First-principles data

Within hybrid DFT (HSE06), Fe6Ge2C [P4/mmm] is found to have a calculated band gap of 0.00 eV. Fr2UBr6 [Fm-3m] was studied in hybrid DFT (HSE06), where its calculated band gap equals 3.04 eV. Within hybrid DFT (HSE06), AgScS2 [P3m1] is found to have a calculated band gap of 2.57 eV. Within DFT (r2SCAN), Y3NiGa2Al3 [P-62m] is found to have a calculated band gap of 0.00 eV.